DFT results

Compound; Space group; System; Method; Remark; Result
RuTi; Pm-3m; La on Ru's site; optB86b-vdW on r2SCAN geometries; "not checked against measurements; may not be converged with the cell's size"; La impurity formation energy, referenced to bulk La and bulk Ru 5.37 eV
VN (vanadium nitride); P-6m2, #187; Ag-for-vanadium substitution; RPBE on r2SCAN geometries; not checked against measurements; Ag impurity formation energy, referenced to bulk Ag and bulk V 6.58 eV
WN (tungsten mononitride); Pm-3m, #221; Na interstitial defect; optB86b-vdW on r2SCAN geometries; not checked against measurements; solution energy of Na relative to bulk Na 0.64 eV
MoN (molybdenum mononitride); Pnma, #62; F at a vacancy trap on the Mo sublattice, F next to 2 Mo and 3 N, host N displaced off the lattice sites, including the vacancy's formation, F taken from HF with release of H2, removed Mo referred to the pure element; r²SCAN; "not checked against measurements; the defect's cell may have distorted, which slightly raises its energy"; "solution energy E_sol excluding zero-point energy 3.25 eV; solution energy E_sol including zero-point energy 3.21 eV"
interstitial Ge in amorphous Zr2Al2O7; -; charge +3, Fermi level at mid-gap, mean over cells' lowest sites; r2SCAN+rVV10 on r2SCAN geometries; "not checked against measurements; a learned potential made the glass"; "solution energy referenced to bulk Ge 1.92 eV; solution energy relative to a free Ge atom -2.14 eV"
RuSi (ruthenium monosilicide); Pm-3m, #221; Ga-for-Si substitution; PBEsol on r2SCAN geometries; "not checked against measurements; may not be converged with the cell's size"; Ga impurity formation energy, referenced to bulk Ga and bulk Si 0.36 eV
Al1 N2 Ti1; I41/amd, #141; Cd-for-Ti substitution, an ordered alloy; PBEsol on r2SCAN geometries; not checked against measurements; Cd impurity formation energy, referenced to bulk Cd and bulk Ti 5.86 eV
interstitial Pt in amorphous Ru50Zr50; -; relaxed from the largest voids, mean over sites; PBEsol on r2SCAN geometries; "not checked against measurements; a learned potential made the glass"; "solution energy referenced to bulk Pt -1.40 eV; E_sol(TS) of the lowest-barrier hop, ref. bulk Pt -0.19 eV"
TaN (tantalum nitride); P-62m, #189; Li interstitial defect; optB86b-vdW on r2SCAN geometries; "not checked against measurements; may not be converged with the cell's size"; solution energy of Li relative to bulk Li 4.65 eV
RhAl (rhodium aluminide); Pm-3m, #221; Cu-for-Al substitution; PBEsol on r2SCAN geometries; not checked against measurements; Cu impurity formation energy, referenced to bulk Cu and bulk Al 1.40 eV
ZrSi2 (zirconium disilicide); Cmcm, #63; C at a vacancy trap on the Si sublattice, the lowest of the inequivalent Si sites, C next to 2 Si, including the vacancy's formation, C taken from CH4 with release of H2, removed Si referred to the pure element; r2SCAN+rVV10 on rescaled r2SCAN geometries; not checked against measurements; "solution energy E_sol excluding zero-point energy 3.23 eV; energy of solution corrected for zero-point vibrations using r2SCAN frequencies 2.62 eV"
interstitial Zr in amorphous Ti47N33O20; -; relaxed from the largest voids, mean over sites; PBEsol on r2SCAN geometries; "not checked against measurements; a learned potential made the glass"; solution energy referenced to bulk Zr -1.55 eV